Computed values

the first transition state in the aqueous cleavage of the Si-N bond of Si(OH)3-NHSi(OH)3 (a cluster model of silicon nitride) by OH⁻ with N(CH3)4⁺, 3 further explicit waters, etchant at 1 mol/L, its parts already together, associative path; at this point: Si-O forms and H transfer by ωB97M-V/SMD//B3LYP-D4 -> Wiberg bond order between the central Si and the leaving N 0.74, intrinsic atomic orbital partial charge on the central silicon atom 1.82 e, IAO-derived partial atomic charge on the N being displaced -1.21 e, Si-O Wiberg bond order (forming bond) 0.39
protonolysis reaction NbI5(g) + H2O2(g) → Nb(OOH)I4(g) + HI(g) by ωB97X-D3(BJ) -> first reactant's reacting Nb–I bond length 2.60 Å, Nb-I Mayer BO (reacting bond, reactant 1) 1.27, Hirshfeld atomic charge on niobium in reactant 1 0.46 e, second reactant's reacting H–O bond length 0.97 Å, second-reactant Mayer bond order for the H–O bond that undergoes reaction 0.98
GaP, Sn_P center, charge +1, spin 1, about C3v symmetry, nucleus: Sn with 4 Ga at 2.53 to 2.65 Å, part of the defect and with the most spin by DD-PBE0 on HSE06 geometries (remark: the ground state is unsure) -> atomic spin population (Voronoi partitioning) 0.501 electrons
bare Ta(110), Cl atom (in ClSi; bonded to Si) of reacted SiHCl3 (split into ClSi (on Ta), H (on Ta) and 2 × Cl (on Ta)), coverage 0.81 per nm² by r2SCAN on r2SCAN+rVV10 geometries (remark: other products may be lower) -> ground-state Bader charge of Cl -0.76 e, Q_Bader of Cl (final state, incl. core-hole charge) -0.08 e, core-hole-induced increase in the adsorbate's Bader electron count (overestimates CT) 0.83
interstitial O near the interface of non-crystalline Al2O3 on β-Ga2O3(-201), 4.2 Å into the β-Ga2O3 from interface 1, bonded to 2 O at charge +2, bonded to 3 Ga at charge -2, Fermi level at the VBM of β-Ga2O3, against O2 molecules by r2SCAN meta-GGA (remark: one site in one model; not converged with the cell's size; not checked against measurements) -> E_form(q = -2) 6.50 eV
amorphous InGaZnO_x (In/Ga/Zn molar ratio 1/1/2), In atom (bonded to 5 O; to 6 O without the defect; 2.33 Å from the defect) at an O vacancy (charge +2; the missing O was bonded to 2 In and 1 Ga; nearest metals In at 2.3 Å, In at 2.3 Å, Ga at 3.2 Å, Ga at 3.3 Å and Ga at 3.3 Å) by r2SCAN meta-GGA (remark: not checked against measurements; a learned potential made the glass; includes a lasting rearrangement of the glass; without the cell's charged background, about 0.2 eV higher per unit of positive charge; with the core hole its sign may differ) -> initial-state In 1s core-level binding energy shift relative to the In average in the defect-free film 0.34 eV, initial-state In 1s core-level shift (CLS) from the same atom's binding energy in the pristine structure 0.32 eV
Al/Pt(100) (single adatom) by transition-state theory on r2SCAN+rVV10 (remark: this method missed its lab check on barriers) -> rate constant k_hop(25 °C) per path, easiest direction 2.6e-11 s⁻¹, rate constant k_hop(100 °C) per path, easiest direction 1.4e-06 s⁻¹, rate constant k_hop(250 °C) per path, easiest direction 0.33 s⁻¹, rate constant k_hop(400 °C) per path, easiest direction 320 s⁻¹
RhCl(PF3)2 on Al-precovered Rh(111) (11.4 Al/nm²), in-plane cell area 1.57 nm² by RPBE//rev-vdW-DF2 (remark: the same calculation in rev-vdW-DF2 missed its lab check on clean surfaces; the surface itself rearranges; the layer rearranges into a lower form than its reference; an adsorbed state may be short-lived; it may split as it lands; the search may have missed a lower arrangement of the layer) -> adsorption energy, with more negative values meaning stronger binding -3.26 eV
adsorbed Al(CH3)2Cl on the Al-terminated γ-phase TiAl(110) slab with a preadsorbed Ti coverage of 19.0 nm⁻², in-plane cell area 1.37 nm² by rev-vdW-DF2 (remark: the surface itself rearranges; the layer rearranges into a lower form than its reference; an adsorbed state may be short-lived; it may split as it lands) -> smallest bond length between Al of the adsorbate and Ti of the surface 2.71 Å, smallest bond length between C of the adsorbate and Ti of the surface 2.25 Å, smallest bond length between Cl of the adsorbate and Ti of the surface 2.37 Å, max. Al-C bond length (adsorbate) 2.12 Å, Al–Cl bond distance in the adsorbate 2.56 Å
monoclinic InGaZnO4 (P2/m), (V_Zn–N_O) defect complex, no cation disorder, O site with first shell of 2 Ga + 2 Zn at mean distance 1.99 Å, net spin moment 2 μB in charge state +1 and 1 μB in charge state 0 by HISS + one-dimensional multiphonon theory with HSE06 coupling (remark: one charge is never the lowest (negative U); other routes probably dominate; such values missed their lab check badly, and real capture can be far faster) -> direct multiphonon electron capture cross-section at 300 K, charge state +1 1.6e-16 cm²
O vacancy near the HfO2/SiO2/Si0.75Ge0.25(001) interface (Si0.75Ge0.25 strained to Si), 2.6 Å into the amorphous SiO2 from interface 1, the upper (001) face of Si0.75Ge0.25 against SiO2, total charge 0, reaction: among the atoms of Si-Si + HF, a step that breaks F-H and forms Hf-O, O-Hf, Si-H and Si-F by HSE06 hybrid DFT (remark: one path at one site in one model; the reactants have a lower arrangement; not checked against measurements) -> energy difference between final and initial states, E_f − Ei -3.79 eV
a-GaZnO (Ga:Zn = 5:1), O atom (bonded to 2 Ga and 1 Zn; 3.19 Å from the defect) at interstitial H (charge -1; as H on metal; nearest metals Ga at 1.7 Å, Ga at 1.8 Å, Ga at 2.8 Å, Ga at 3.0 Å and Ga at 3.6 Å) by r2SCAN meta-GGA (remark: not checked against measurements; a learned potential made the glass; usually not the lowest form at this charge; includes a lasting rearrangement of the glass; without the cell's charged background, about 0.2 eV higher per unit of positive charge; with the core hole its sign may differ) -> initial-state O 1s core-level binding energy shift relative to the O average in the defect-free film 0.21 eV, initial-state O 1s core-level shift (CLS) from the same atom's binding energy in the pristine structure -0.23 eV
RP-phase Sr5Sn4O13, zero stress, Cmc2_1, axes of the ideal Ruddlesden-Popper cell with a ≤ b, single-domain, 0 K, clamped strain by DFT-LDA (remark: not checked against measurements) -> relative permittivity εr in the b direction from the D–E chord between ±1 MV/cm 16.2, ΔPb at 1 MV/cm (stiffer polarity) 1.34 μC cm⁻², b-axis energy storage density (ESD) at 1 MV/cm in the stiffer sense 0.67 J/cm³, ΔPb from 0 to 1 MV/cm (E ∥ b, softer sense) 1.35 μC cm⁻², energy stored per unit volume in a 1 MV/cm field along the softer of the ±b directions 0.67 J/cm³
Ge(100)(2×1) with two H atoms per dimer (one on each Ge), etch step (*Ge)2Ge(OH)2 + H2O(g) + NH3(g) → (*Ge)Ge(OH)3 + *GeH + NH3(g) (H2O breaking the Ge-Ge back bond, with NH3 as the proton's relay; once the site has reacted with 1 H2O), simulation cell of 1.28 nm² by r2SCAN+rVV10 (remark: the saddle covers only a later part of the step) -> change Δp in the outward component of the cell's electric dipole moment from the starting surface to the activated complex 0.19 e Å, Hirshfeld partial charge on the reacting oxygen in the transition state -0.29 e, Hirshfeld partial charge on the reacting nitrogen in the transition state -0.17 e
reaction NiCp(NO)* → Ni(NO)* + (Cp)* on Ni-terminated δ-Ni2Si(100) (axes b < a < c) precovered with 4.8 I per nm², in-plane cell area 1.05 nm² by rev-vdW-DF2 (remark: this method missed its lab check on clean surfaces' barriers; the saddle has no imaginary mode on a rigid slab) -> activation barrier relative to the adsorbed reactant 0.90 eV, Ea,app (from the gas-phase reactant) -0.53 eV
hexagonal La2O3(0001) hydroxylated to 10.0 OH/nm², reaction OH* + EtSH → SEt* + H2O (surface group's replacement), A = 1.20 nm² per surface cell by RPBE//r2SCAN+rVV10 (remark: not checked against measurements; a barrierless path may exist; a higher saddle may lie on the way; a lower path may exist; the product isn't quite the equation's; the saddle covers only a later part of the step; the saddle covers only part of the step) -> ΔE‡_rev, largest rise from a minimum to a saddle 0.06 eV
a-GaZnO (Ga:Zn = 1:1), O atom (neighbours Ga at 1.91 Å (which has 4 O), Zn at 1.92 Å (4 O), Zn at 1.98 Å (4 O), Zn at 2.17 Å (4 O); 3.84 Å from the defect) at an O vacancy (charge 0; the missing O was bonded to 2 Ga and 1 Zn; nearest metals Ga at 1.5 Å, Ga at 1.7 Å, Ga at 3.5 Å, Ga at 3.6 Å and Zn at 3.6 Å), broadened by 1 eV, energy scale aligned to the experimental peak of ZnO by LAK with a full core hole on r2SCAN geometries (remark: such values missed their lab check; a learned potential made the glass; includes a lasting rearrangement of the glass) -> rising-edge energy at 0.25 Mb in the O K-edge absorption spectrum 532.54 eV, O K-edge absorption centroid position in the 528–548 eV window 538.51 eV, E_peak (O K-edge XAS, peak 1 of 3) 535.3 eV, O K-edge photoabsorption peak location (no. 2 of 3) 537.6 eV, energy of the 3rd of 3 absorption maxima at the oxygen K edge 542.7 eV
aqueous cleavage of the Si-O bond of Si(CH=CH2)(CH3)2-OSiH3 (a cluster model of a silylated oxide or low-k film) by HF, 3 additional explicit water molecules, 1 M etchant, associative mechanism by PBE0-D3(BJ)/SMD//B3LYP-D4 (remark: this method missed its lab check; the change with temperature is unreliable) -> log10(k_Eyring/s⁻¹) per bond at 80 °C with 1 mol/L etchant -4.1
Si(100)-(2×1) with a monolayer of hydrogen (one H on every dimerized Si), reaction Si-H* + SiH3(NMe2) → Si-SiH3* + HNMe2 (ligand exchange on a hydrogen-ended surface), in-plane supercell area of 1.18 nm² by rev-vdW-DF2//r2SCAN+rVV10 (remark: not checked against measurements) -> pre-reaction adsorption energy (negative = energetically favorable) -0.39 eV, reaction energy after byproduct desorption, relative to the separated reactants 0.04 eV, energy of reaction with all products still adsorbed, relative to the isolated reactants -0.23 eV, energy required to desorb the gaseous product 0.27 eV
O vacancy near the interface of HfO2/SiO2 on Si(001) (model 2), located 3.7 Å into the amorphous HfO2 film from interface 3, the second SiO2/HfO2 interface, bonded to 3 Hf atoms by HSE06 hybrid DFT (remark: one site in one model; one charge is only metastable; a lower structure may be missing; this method missed its lab check; includes rebonding) -> mass-weighted displacement ΔQ between charge states +2 and 0 16.7 amu^½ Å
h-BN (P63/mmc), Al on B's site next to B on N's site, at the measured lattice, charge 0 by r2SCAN meta-GGA (remark: such values missed their lab check, which had only other elements) -> initial-state B 1s core-level binding energy shift relative to the pristine crystal for an atom 3.7 Å from the defect center 0.84 eV
monoclinic HfO2 (P21/c), (Sc_Hf–In_Hf) defect complex, charge -1, spin 1/2, about C1 symmetry, nucleus: O with 1 Hf at 2.10 Å, 1 Sc at 2.10 Å, 1 In at 2.40 Å and 1 O at 2.40 Å, with the most spin by PBEsol on HSE06 geometries (remark: a lower, rearranged state exists) -> isotropic ¹⁷O HFCC -25.2 MHz, anisotropic ¹⁷O hyperfine coupling constant b (A∥ = a + 2b) -79.7 MHz, electric quadrupole interaction constant eQV_zz/h of O-17 -9.52 MHz, atomic spin population (Voronoi partitioning) 0.534 electrons
bare Mo(110), band of the antisymmetric C-H stretch of CH3 bonded to N (2 modes per cell) at the reacting site after the step SiMe3(NMe2) → SiMe3* + NMe2*, 1.1 nm² cell by GGA-PBEsol (remark: the product may have lower forms) -> average length of the bonds undergoing the stretching vibration 1.110 Å
cubic RuSi (Pm-3m), In_Ru center, rich limits from the elemental reference phases or the onset of spontaneous vacancy formation, neglecting secondary compound phases by RPBE on r2SCAN geometries (remark: not checked against measurements; may not be converged with the cell's size) -> In impurity formation energy in the Ru-rich limit, referenced to bulk In 4.48 eV, In impurity formation energy in the Si-rich limit, referenced to bulk In 4.01 eV
amorphous InGaZnO_x (In/Ga/Zn molar ratio 10/1/1), In atom (bonded to 5 O; 3.03 Å from the defect) at an O vacancy with one H 2.5 Å away (charge -1; as H on metal; the missing O was bonded to 3 In and 1 Ga; the metals nearest to the vacant site are Ga at 1.6 Å, In at 2.1 Å, In at 2.2 Å, In at 2.4 Å and In at 3.6 Å) by HSE06 on r2SCAN geometries (remark: such values missed their lab check, which had only other elements; a learned potential made the glass; the structure isn't a minimum in HSE06; metals trap two of the electrons, and in HSE06 such forms are almost never as stable as charge +1) -> nuclear quadrupole interaction constant C_Q(¹¹⁵In) -216 MHz
a shorted capacitor of wurtzite Al0.86B0.14N (0001) between Ru(0001) electrodes, 8 cation planes thick, ordered alloy with zigzag chains of the rarer cation, hcp Ru strained to fit the film, single domain by r2SCAN+rVV10 (remark: the same calculation in HSE06 missed its lab check; an interface reacted) -> electron Schottky barrier height with polarization pointing away from the interface 2.92 eV, electron Schottky barrier height with polarization pointing toward the interface 3.56 eV, hole injection barrier at the electrode from which the polarization points away 2.26 eV, EF − EV at the interface that the polarisation points towards 1.61 eV
bare, unpassivated (110) GaAs, surface Ga atom (bonded to 3 As, and to O of the adsorbate; 0.5 Å below the adsorbate-free surface's top heavy atom) beside reacted H2O2 (split into H2O (on Ga) and O (on As and Ga)), θ = 0.74 nm⁻² by HSE06 ΔSCF on r2SCAN+rVV10 geometries (remark: its lab check passed, but had no case like this; other products may be lower) -> Ga 2p3/2 binding energy shift relative to the substrate peak 0.10 eV
formation of Al(N(CH3)2)2* and N(CH3)2* from Al(N(CH3)2)3* on the RuAl(110) slab with both Al and Ru in the terminating layer by harmonic transition-state theory on RPBE//rev-vdW-DF2 -> log10 of the forward rate coefficient in s⁻¹ at 200 °C 8.9, log10 of the forward rate coefficient in s⁻¹ at 300 °C 9.7, log10 of the forward rate coefficient in s⁻¹ at 400 °C 10.3, log₁₀(k_−1/s⁻¹), reverse step, per site with θ = 1 for each reacting adsorbate, T = 300 °C 11.2, log10 of the reactive sticking coefficient at 300 °C -5.0
amorphous In-Ga-Zn oxide (In:Ga:Zn = 2:1:1), In atom (bonded to 6 O; 3.76 Å from the defect) at interstitial H (charge -1; as a hydroxyl; nearest metals In at 2.4 Å, Ga at 2.5 Å, In at 2.8 Å, In at 2.8 Å and In at 3.2 Å) by HSE06 on r2SCAN geometries (remark: such values missed their lab check, which had only other elements; a learned potential made the glass; it may ionize in a larger cell; metals trap two of the electrons, and in HSE06 such forms are almost never as stable as charge +1; includes a lasting rearrangement of the glass) -> nuclear quadrupole interaction constant C_Q(¹¹⁵In) -212 MHz
orthorhombic RhSi (Pnma), Co_Rh center by RPBE on r2SCAN geometries (remark: not checked against measurements) -> dissolution energy of Co with elemental bulk Co and Rh as reference states 0.83 eV
the reaction SiH2I2* → SiHI2* + H* on Si-terminated IrSi(011) (axes b < a < c) precovered with 19.1 Ir per nm², 1.57 nm² cell by harmonic transition-state theory on rev-vdW-DF2 (remark: this method missed its lab check on clean surfaces' barriers; the surface itself rearranges; an adsorbed state may be short-lived; the saddle has no imaginary mode on a rigid slab) -> log₁₀(k_−1/s⁻¹), reverse step, per site with θ = 1 for each reacting adsorbate, T = 300 °C -6.0
a-InZnO (In:Zn = 1:3), Zn atom (neighbours O at 1.97, 1.98 and 2.12 Å; H at 1.63 Å; nearest metal Zn at 2.93 Å; 1.63 Å from the defect) at interstitial H (charge -1; as H on metal; nearest metals Zn at 1.6 Å, Zn at 1.7 Å, Zn at 2.8 Å, Zn at 3.1 Å and Zn at 3.2 Å) by LAK on r2SCAN geometries (remark: such values missed their lab check; a learned potential made the glass; usually not the lowest form at this charge; includes a lasting rearrangement of the glass) -> ⁶⁷Zn quadrupole coupling C_Q (eQV_zz/h) 12.3 MHz, quadrupolar asymmetry 0.31